LaNiCuSi2 (P4/nmm) by r²SCAN -> average DOS within approximately ±0.2 eV of the Fermi level 0.366 states/eV per atom
Ba6PN2 (C2/m), (010) surface, 4.1 Å film by TM -> average DOS within approximately ±0.2 eV of the Fermi level 0.531 states/eV per atom
(10-10)-oriented VMgN2 surface (R-3m, rhombohedral), 4.2 Å thick layer by HSE06 -> average DOS within approximately ±0.2 eV of the Fermi level 0.159 states/eV per atom, spin polarisation near the Fermi level 100 %, max. atomic spin moment ms 1.141 μ_B
Ag2AuS2 (I4/mmm, tetragonal) by PBEsol -> average DOS within approximately ±0.2 eV of the Fermi level 0.197 states/eV per atom
Al2Ni2Co (I4/mmm, tetragonal) by HISS (remark: doubtful) -> average DOS within approximately ±0.2 eV of the Fermi level 0.213 states/eV per atom
(1 0 0)-oriented ScCaSe2 surface (P4/nmm, tetragonal), 7.9 Å thick layer by PBEsol -> average DOS within approximately ±0.2 eV of the Fermi level 0.423 states/eV per atom
(1 1 0)-oriented Cu4Pd5W surface (P4/mmm, tetragonal), 5.9 Å thick layer by SG4 (remark: doubtful) -> average DOS within approximately ±0.2 eV of the Fermi level 0.716 states/eV per atom
(0 1 0)-oriented Cu2Mg2Ca surface (C2/m, monoclinic), 8.1 Å thick layer by rev-vdW-DF2 -> average DOS within approximately ±0.2 eV of the Fermi level 0.519 states/eV per atom
(1 1 0)-oriented Zn2AgSc surface (F-43m, cubic), 6.8 Å thick layer by PBEsol -> average DOS within approximately ±0.2 eV of the Fermi level 0.623 states/eV per atom
Al2InNi3, (110) thin film, approximately 8 Å thick, indexed in the unit cell of the ordered structure by r²SCAN -> average DOS within approximately ±0.2 eV of the Fermi level 0.464 states/eV per atom
Ti2HfO (Cmmm, orthorhombic) by optB86b-vdW+U -> average DOS within approximately ±0.2 eV of the Fermi level 0.510 states/eV per atom, average electron speed at the Fermi level 3.359 10⁵ m/s
(0 0 1)-oriented CuCaP2 surface (Cmcm, orthorhombic), 12.8 Å thick layer by LDA (remark: doubtful: the cells may differ in a second way, such as a distortion that only some of them made, so their differences needn't come from the stated change) -> average DOS within approximately ±0.2 eV of the Fermi level 0.180 states/eV per atom
(1 1 0)-oriented Ni7Pt3 surface (Pmm2, orthorhombic), 6.3 Å thick layer by PBEsol -> average DOS within approximately ±0.2 eV of the Fermi level 1.793 states/eV per atom, spin polarisation near the Fermi level -71.32 %, max. atomic spin moment ms 0.858 μ_B
(10-11)-oriented Ru7Ta6 surface (R-3m, rhombohedral), 13.1 Å thick layer by PBEsol -> average DOS within approximately ±0.2 eV of the Fermi level 0.970 states/eV per atom
Au4Cu3 (I4/mmm), (100) surface, 5.8 Å film by r²SCAN (remark: doubtful) -> average DOS within approximately ±0.2 eV of the Fermi level 0.241 states/eV per atom
(0 1 0)-oriented Cu5Sc6Mg surface (Cmmm, orthorhombic), 6.9 Å thick layer by r²SCAN (remark: doubtful) -> average DOS within approximately ±0.2 eV of the Fermi level 0.897 states/eV per atom
(1 1 0)-oriented SnNi2Nb surface (Fm-3m, cubic), 8.7 Å thick layer by HSE06 -> average DOS within approximately ±0.2 eV of the Fermi level 0.400 states/eV per atom
WV, (001) thin film, approximately 9 Å thick, {110} in cubic notation, with hafnium replacing the outermost vanadium by MS-PBEl -> average DOS within approximately ±0.2 eV of the Fermi level 0.968 states/eV per atom
Sn3Ni2, (0001) thin film, about 12 Å thick, with germanium in place of the outermost tin by LDA (remark: doubtful) -> average DOS within approximately ±0.2 eV of the Fermi level 0.507 states/eV per atom
(11-20)-oriented Sn2CuPd surface (P-3m1, trigonal), 4.1 Å thick layer by PBEsol (remark: doubtful) -> average DOS within approximately ±0.2 eV of the Fermi level 0.428 states/eV per atom
(1 1 0)-oriented Pt2YBa surface (P4/mmm, tetragonal), 10.1 Å thick layer by r²SCAN (remark: doubtful) -> average DOS within approximately ±0.2 eV of the Fermi level 0.474 states/eV per atom
Hf2CrSi2 (P4/mbm), (100) surface, 6.4 Å film by HSE06 -> average DOS within approximately ±0.2 eV of the Fermi level 0.409 states/eV per atom, spin polarisation near the Fermi level -9.84 %, max. atomic spin moment ms 3.439 μ_B
(10-10)-oriented stage-1 LiC6 surface, 3.7 Å thick layer by r²SCAN -> average DOS within approximately ±0.2 eV of the Fermi level 0.169 states/eV per atom
(0 0 1)-oriented Ru6NbTi5 surface (Immm, orthorhombic), 19.5 Å thick layer by r²SCAN+SOC -> average DOS within approximately ±0.2 eV of the Fermi level 0.488 states/eV per atom
(1 1 0)-oriented orthorhombic nickel germanide surface (Pnma, orthorhombic), 7.2 Å thick layer by r²SCAN -> average DOS within approximately ±0.2 eV of the Fermi level 0.515 states/eV per atom
(11-20)-oriented NiAs-type titanium(II) sulfide surface, 14.4 Å thick layer by HSE06 -> average DOS within approximately ±0.2 eV of the Fermi level 0.430 states/eV per atom
CuNiBa2 (R3m, rhombohedral) by LDA -> average DOS within approximately ±0.2 eV of the Fermi level 0.926 states/eV per atom, average electron speed at the Fermi level 2.990 10⁵ m/s
(0 0 1)-oriented V3Ti surface (Cmcm, orthorhombic), 10.5 Å thick layer by vdW-DF-cx -> average DOS within approximately ±0.2 eV of the Fermi level 1.627 states/eV per atom
(0 1 0)-oriented ordered Zr0.4Ti0.6C surface (Immm, orthorhombic), 8.9 Å thick layer by HSE06 -> average DOS within approximately ±0.2 eV of the Fermi level 0.121 states/eV per atom
Sc2Se (Pnma), (100) surface, 10.8 Å film by HSE06 -> average DOS within approximately ±0.2 eV of the Fermi level 0.618 states/eV per atom
(0 1 0)-oriented NiCr4 surface (Fmmm, orthorhombic), 5.8 Å thick layer by r²SCAN (remark: doubtful: the cells may be in different spin or electronic states, so their differences needn't come from the stated change) -> average DOS within approximately ±0.2 eV of the Fermi level 0.600 states/eV per atom
Zr2Ga (P63/mmc), (10-10) surface, 4.2 Å film by PBEsol -> average DOS within approximately ±0.2 eV of the Fermi level 1.600 states/eV per atom